First-principles data

## the reaction Al(acac)I2* → Al(acac)I* + I* on Al/Co-terminated CoAl(110), acac: acetylacetonate
optB88-vdW//rev-vdW-DF2 results
remark: this method puts whole depositions too far uphill; an adsorbate has partly split; a pose with a barely broken bond is lower
ΔrE for separately adsorbed species: -0.03 eV